We ran r2SCAN meta-GGA on an O atom (bonded to 3 In and 1 Zn; 3.87 Å from the defect) at interstitial H (charge -1; as a hydroxyl; nearest metals Zn at 2.2 Å, Zn at 2.3 Å, In at 2.5 Å, In at 2.6 Å and In at 2.7 Å) in InGaZnO4 (amorphous, quench rate = 270 K/ps) (remark: such values missed their lab check; a learned potential made the glass; metals trap two of the electrons, and in HSE06 such forms are almost never as stable as charge +1; includes a lasting rearrangement of the glass) and found that its C_Q(¹⁷O) is 1.96 MHz and its asymmetry parameter of the nuclear quadrupole interaction is 0.72.

When an O atom (bonded to 1 In and 2 Ga at 1.86 to 2.16 Å) (the lower in coupling of 2 such) in amorphous InGaZnO_x (In/Ga/Zn molar ratio 1/2/1) (sample 4, generated by quenching, no defect introduced) is calculated with r2SCAN meta-GGA (remark: such values missed their lab check; a learned potential made the glass), the C_Q(¹⁷O) is 5.77 MHz and the asymmetry parameter of the nuclear quadrupole interaction is 0.61.